With r2SCAN+rVV10, we obtain for orthorhombic LiCeEuSe₃ in Cmcm a net magnetization of 1.3 μB/atom.
Calculations on Ti6ZnAl5 in Cmmm with r2SCAN meta-GGA yield a net magnetization of 0.0 μB/atom.